GGA-PBEsol run on Fe2B in I4/mcm finished: magnetic moment = 1.08 μ_B/atom [observed: saturation moment per atom = 1.27 μB (extrapolated to 0 K)]